When α-quartz SiO2(10-10) with 7.6 vicinal silanols per nm², after replacing 7.6 OH per nm² by Cl (periodic surface cell, 1.31 nm² in area) is calculated with r2SCAN+rVV10, the number of broken back bonds per cell is 0.

When initially bare InP(110), after adsorbing 1.4 Br per nm² (1.47 nm² cell) is calculated with r2SCAN+rVV10, the number of broken back bonds per cell is 0.

When GaAs(110) (initially clean) + 0.7 HCl(ads) per nm² (periodic surface cell, 1.35 nm² in area) is calculated with r2SCAN+rVV10, the number of broken back bonds per cell is 0.

When Si0.5Ge0.5(100)-(2×1), with one H on each dimer atom, after adsorbing 3.3 HCl per nm² (1.23 nm² cell) is calculated with r2SCAN+rVV10 (remark: a rebuilt layer, which a real surface needn't reach; one random arrangement of the alloy), the number of broken back bonds per cell is 5.